the aqueous oxidation of the Ge-H bond of GeH2(SiH3)-H (a cluster model of SiGe) by HO2⁻ (3 further explicit waters, etchant at 1 mol/L, one-step oxidation) was studied in ωB97M-V/SMD//B3LYP-D4 (remark: this method missed its lab check; B3LYP-D4 and ωB97M-V disagree, so the saddle may be misplaced; probably too high, as this functional overestimates saddles with a long O-O bond; ωB97M-V's barriers for Ge and SiGe are far above those from measured etch rates), where its activation free energy at 25 °C (largest rise from the reactants or any earlier minimum) equals 137.7 kJ mol⁻¹, its log10 of the per-bond transition state theory rate in s⁻¹ at 25 °C in 1 M etchant equals -11.3 and its base-10 logarithm of the second-order rate constant per bond in L/(mol·s) from the Eyring equation at 25 °C and infinite dilution equals -11.3.

the breaking of the Si-O bond in a cluster model of SiO2, SiF3-OSi(OH)2F, on reaction with F⁻ in the aqueous phase (microsolvated by 3 extra waters, 1 mol/L etchant, associative route) was studied in ωB97M-V/C-PCM//B3LYP-D4 (remark: this method missed its lab check), where its activation free energy at 25 °C (largest rise from the reactants or any earlier minimum) equals 50.9 kJ mol⁻¹ and its log10 of the per-bond transition state theory rate in s⁻¹ at 25 °C in 1 M etchant equals 3.9.

Within PBE0-D3(BJ)/SMD//B3LYP-D4, aq. H2O2 oxidation of Ga(OH)2(H2O)-AsH2 (Ga-As bond, GaAs cluster model) (3 additional explicit water molecules, 1 M etchant, stepwise oxidation, alternative to the lowest pathway found) (remark: this method missed its lab check; the metal has fewer neighbors than in many solids, so may react far more easily than its film; the metal may hold too few waters; ωB97M-V's barriers on metals are below measured ones) is found to have an activation free energy at 25 °C (largest rise from the reactants or any earlier minimum) of 96.6 kJ mol⁻¹.

Within ωB97M-V/C-PCM//B3LYP-D4, the aqueous cleavage of the Si-H bond of Si(OH)F2-H by HF2⁻ (3 further explicit waters, etchant at 1 mol/L, an alternative to the lowest path found, associative path) (remark: this method missed its lab check) is found to have an activation free energy at 25 °C (largest rise from the reactants or any earlier minimum) of 62.1 kJ mol⁻¹.